{"formula": "In₂ScF₆", "sg": "P-1, No. 2", "xc": "DFT (r2SCAN)", "stiffness matrix element C45 [GPa]": 8.1, "stiffness matrix element C46 [GPa]": 13.2, "stiffness matrix element C56 [GPa]": 21.1}
{"formula": "CoVTi", "sg": "Cmcm, No. 63", "xc": "DFT (r2SCAN)", "stiffness matrix element C11 [GPa]": 299, "stiffness matrix element C12 [GPa]": 101, "stiffness matrix element C13 [GPa]": 117, "stiffness matrix element C22 [GPa]": 287, "stiffness matrix element C23 [GPa]": 112, "stiffness matrix element C33 [GPa]": 286}
{"formula": "In₄Zn₂Y₃", "sg": "C2/m, No. 12", "xc": "DFT (r2SCAN)", "stiffness matrix element C44 [GPa]": 54.4, "stiffness matrix element C55 [GPa]": 34.9, "stiffness matrix element C66 [GPa]": 54.3, "stiffness matrix element C15 [GPa]": -11.0, "stiffness matrix element C25 [GPa]": 1.0, "stiffness matrix element C35 [GPa]": -16.0}
{"formula": "ScCuBaTe₃", "sg": "Cmcm, No. 63", "xc": "r2SCAN+rVV10", "stiffness matrix element C11 [GPa]": 91.8, "stiffness matrix element C12 [GPa]": 32.6, "stiffness matrix element C13 [GPa]": 19.6, "stiffness matrix element C22 [GPa]": 63.5, "stiffness matrix element C23 [GPa]": 27.8, "stiffness matrix element C33 [GPa]": 94.5}
{"formula": "Sr2CaZn3", "sg": "P4/mmm", "xc": "DFT (r2SCAN)", "stiffness matrix element C11 [GPa]": 51.0, "stiffness matrix element C12 [GPa]": 19.3, "stiffness matrix element C13 [GPa]": 20.4, "stiffness matrix element C33 [GPa]": 49.9, "stiffness matrix element C44 [GPa]": 22.0, "stiffness matrix element C66 [GPa]": 25.0}
{"formula": "HfAg₂As₂O₆", "sg": "C2/m, No. 12", "xc": "DFT (r2SCAN)", "stiffness matrix element C11 [GPa]": 54.3, "stiffness matrix element C12 [GPa]": 33.3, "stiffness matrix element C13 [GPa]": 14.8, "stiffness matrix element C22 [GPa]": 154, "stiffness matrix element C23 [GPa]": 64.1, "stiffness matrix element C33 [GPa]": 154}
{"formula": "Fe(H2PO4)2·2H2O", "sg": "P21/c", "xc": "r2SCAN+U+rVV10", "stiffness matrix element C46 [GPa]": -4.1}
{"formula": "Rh₄MgCa₂As₃", "sg": "P-4m2, No. 115", "xc": "DFT (r2SCAN)", "stiffness matrix element C11 [GPa]": 151, "stiffness matrix element C12 [GPa]": 101, "stiffness matrix element C13 [GPa]": 104, "stiffness matrix element C33 [GPa]": 182, "stiffness matrix element C44 [GPa]": 46.4, "stiffness matrix element C66 [GPa]": 60.2}
{"formula": "IrCaP", "sg": "P2₁3, No. 198", "xc": "DFT (r2SCAN)", "stiffness matrix element C11 [GPa]": 135, "stiffness matrix element C12 [GPa]": 102, "stiffness matrix element C44 [GPa]": 43.3}
{"formula": "Ta5Cu", "sg": "C2/m", "xc": "DFT (r2SCAN)", "stiffness matrix element C46 [GPa]": -0.1}
{"formula": "potassium cyanide", "sg": "R3m, No. 160", "xc": "DFT (r2SCAN)", "stiffness matrix element C11 [GPa]": 26.1, "stiffness matrix element C12 [GPa]": 14.9, "stiffness matrix element C13 [GPa]": 12.3, "stiffness matrix element C33 [GPa]": 64.5, "stiffness matrix element C44 [GPa]": 4.7, "stiffness matrix element C14 [GPa]": 0.5}
{"formula": "La12ScSn3", "sg": "P4/mmm", "xc": "DFT (r2SCAN)", "stiffness matrix element C11 [GPa]": 59.4, "stiffness matrix element C12 [GPa]": 27.8, "stiffness matrix element C13 [GPa]": 26.2, "stiffness matrix element C33 [GPa]": 61.1, "stiffness matrix element C44 [GPa]": 26.4, "stiffness matrix element C66 [GPa]": 28.8}